HCOOH adsorbed on Rh(111) precovered with 1.3 hfac per nm², 1.57 nm² cell, hfac: hexafluoroacetylacetonate / rev-vdW-DF2 / total net Bader charge summed over the adsorbate atoms: 0.05 e / adsorption-induced work function change: -0.33 eV / highest harmonic wavenumber of the adsorbate: 3024 1/cm
(101)-oriented alpha-cristobalite SiO2 with 4.9 Q3 Si-OH surface sites per nm², band of the Si-O stretch of OH bonded to Si (mixed with the bend of OH bonded to Si; motion of the slab's own bonds; 5 modes per cell) at the reacting site before the step O-H* + RuCp2 → O-Ru(C5H5)* + CpH, 1.6 nm² cell / r2SCAN+rVV10 (remark: such values missed their lab check in r2SCAN+rVV10) / harmonic band position averaged over modes with intensities as weights: 915 1/cm / vibrational wavenumber in the harmonic approximation with hydrogen exchanged for deuterium: 873 1/cm
interfacial Au in the Ru(0001)/Ti-TiN(111) coincidence interface (Ti-terminated TiN), one solute atom per 1.01 nm², matched at 16:13 surface cells, rotated by 13.9°, TiN strained by 0.3% and 0.3% / r²SCAN (remark: this method missed its lab check; an idealized interface, with no sites tried inside the TiN; the conductor would break within itself first) / effect of solute on work of separation, per solute atom, Rice-Wang (positive = cohesion-enhancing, negative = embrittling), Ru-side fracture surface carrying the solute: -0.69 eV / change in the Griffith work of interfacial separation due to the solute (solute on the Ru fracture surface): -0.11 J m-2
antipolar orthorhombic HfO2 (space group Pbca) with substitutional magnesium at 3.12% of cation sites, charge-compensating vacancies at 1.56% of O sites and uncompensated vacancies at another 1.56% of O sites, stress-free, one quasi-random Hf31MgO62 cell / r2SCAN+rVV10 / volume per cation: 32.78 Å^3
SiHI2 adsorbed on Si-terminated NbSi2(10-12) precovered with 9.1 Cl per nm², 1.53 nm² cell / rev-vdW-DF2 (remark: the surface itself rearranges; the layer rearranges into a higher form than its reference, and a lower one may exist; the layer has a lower arrangement that the search missed; the search may have missed a lower arrangement of the layer; may include a further rebuilding of the surface) / shortest Si(adsorbate)–Si(surface) bond length: 2.40 Å / r_max(I–Si), adsorbate-internal bonds: 2.50 Å / d(Si–H) in the adsorbate: 1.49 Å
clean GaSb (110), reaction H2S(g) → SH* + H* (dissociative adsorption; SH goes to the Ga atom and H to the Sb atom) at two bonded surface atoms (bare Ga and bare Sb), 1.58 nm² cell / r2SCAN+rVV10 (remark: this method missed its lab check on barriers) / transition-state energy relative to the adsorbed state: 1.05 eV / energy of the transition state above the separated reactants: 0.28 eV / Ea,rev: 1.05 eV
Cu(100) (clean surface), C atom (in C6H5CoO; bonded to H, 2 C and Co; one of 5 alike) of the adsorbed product of the step CoCp(CO)2 → Co(C5H5)(CO)* + CO*, coverage 0.99 per nm² / RPBE ΔSCF on r2SCAN+rVV10 geometries (remark: not checked against measurements; the product may have lower forms) / core-level C 1s binding-energy shift (relative to C bonded to H, 2 C and Co in gaseous CoCp(CO)2, after adding the adsorbate-free surface's work function): -1.79 eV
non-crystalline Al2O3 with OH, rearranged, then with added HCl at an areal density of 3.6 nm⁻², recoil ejection of Cl from the surface, kick along the outward normal to the Cl atom, which has no covalent bonds to the surface and is outermost, 1.11 nm² cell at 0 K / r2SCAN molecular dynamics (remark: not checked against measurements; it's an ion on the surface but leaves neutral, so this includes moving an electron; a learned potential made the glass) / threshold energy for recoil ejection: 6.64 eV / recoil threshold energy normalised by the frozen-atom removal energy: 1.21
six-coordinate site of α-AlF3(01-12), reaction Al* + CH3CN(g) → Al(CH3CN)* at a top Al atom (originally bonded to 6 F), 1.92 nm² cell / r2SCAN+rVV10 (remark: not checked against measurements; a state may be metastable) / reaction energy of ligand uptake: -1.68 eV
initially bare Si(100), with buckled dimers (p(2×2)), then modified (added HF: 6.8 per nm²), recoil ejection of F from the surface, kick along the outward normal to the F atom, which has 1 F-Si bond to the surface and is outermost, 1.18 nm² cell at 0 K, one trajectory after a recoil of 7.334 eV, the departing fragment being the kicked atoms with any ligands that hung on them, less any that have broken away / r2SCAN molecular dynamics / total on-site magnetic moment of the departing fragment's atoms at 6.5 fs: 0.00 Bohr magnetons / total on-site magnetic moment of the departing fragment's atoms at 14.32 fs: 0.00 Bohr magnetons / total on-site magnetic moment of the departing fragment's atoms at 23.31 fs: 0.00 Bohr magnetons / total on-site magnetic moment of the departing fragment's atoms at 39.81 fs: 0.00 Bohr magnetons
tetragonal niobium trialuminide (NbAl3) in I4/mmm, vacancy-assisted hafnium migration, on Al's site, paired with a vacancy of Al / r²SCAN / Hf magnetic moment at the saddle point: 0 Bohr magnetons / transition-state relaxation volume: 7.7 Å^3 / shortest Hf–Al separation in the transition-state geometry: 2.77 Å / shortest Hf–Nb separation in the transition-state geometry: 2.84 Å
β-gallium(III) oxide in C2/m, Zr_Ga-O_i complex, charge 0, spin 1/2, on the Ga site with 6 O at a mean 2.00 Å, about C1 symmetry, nucleus: Ga with 4 O at 1.83 to 1.89 Å, 2.38 Å from the atom with the most spin / HSE (remark: this charge is never the stable one; the isotropic part lacks core polarization) / principal value of A(⁶⁹Ga) closest to zero: -40.7 MHz / intermediate-magnitude principal value of the ⁶⁹Ga hyperfine tensor: -41.6 MHz / largest-magnitude principal value of the ⁶⁹Ga hyperfine tensor: -44.6 MHz
pristine monoclinic HfO2(001), Cl atom (bonded to 2 Hf of the surface; Cl-surface Hf 2.54 to 2.76 Å) of reacted Si2Cl6 (split into Cl4Si2 (on O) and 2 × Cl (on Hf)), coverage 0.95 per nm² / r2SCAN ΔSCF on r2SCAN+rVV10 geometries (remark: its lab check passed, but had no case like this; the surface is metastable, as it has a lower form; other products may be lower) / Cl 2p3/2 BE (vs. E_vac of the adsorbate-free surface, one-point calibration to experiment): 203.60 eV
unmodified ruthenium (10-10), ordered monolayer of the amine C6H7N (R-NH2 → RNH2*, R = phenyl), 4.36 molecules per nm², 2 per cell / optB88-vdW on rev-vdW-DF2 geometries (remark: not checked against measurements; noisy by about 0.05 eV) / substrate work function before coating: 5.05 eV
one monolayer of PbSnSe2 in the SnS structure type, oriented with Sn,Se above and Pb,Se below, in a form with the polar displacement along the diagonal, on its own relaxed lattice / r2SCAN+rVV10 (remark: not checked against measurements) / energy difference ΔE relative to the polar phase: 4.22 meV per 4-atom cell
amorphous In-Zn-O with In:Zn = 5:1, O atom (bonded to 3 In and 1 Zn; 3.72 Å from the defect) at interstitial H (charge -1; as a hydroxyl; nearest metals Zn at 2.4 Å, Zn at 2.4 Å, Zn at 2.5 Å, In at 2.5 Å and In at 3.1 Å) / HSE06 on r2SCAN geometries (remark: such values missed their lab check; a learned potential made the glass; metals trap two of the electrons, and in HSE06 such forms are almost never as stable as charge +1; includes a lasting rearrangement of the glass) / ¹⁷O quadrupole coupling constant (C_Q): 2.16 MHz